Calculated properties

1. ordered Hf0.5Ti0.5O2 (P2_12_12): DFT-r2SCAN (remark: signs depend on the cell's orientation) piezoelectric charge coefficient d14 -5.1 pC/N, piezoelectric charge coefficient d25 -4.4 pC/N, piezoelectric charge coefficient d36 4.0 pC/N